First-principles data

crystal  symmetry  method  resistivity at 300 K [μΩ cm]
HfGeTe  P4/nmm  DFT-PBEsol  25
Y2Ni2Sn  Immm  DFT-PBEsol  34